Simulation summary

[r²SCAN+rVV10] Y2Bi (Pnma): partial DOS of Y 4d states at E_F per eV and Y atom = 0.62, partial DOS of Bi 6s states at E_F per eV and Bi atom = 0.010, partial DOS of Bi 6p states at E_F per eV and Bi atom = 0.082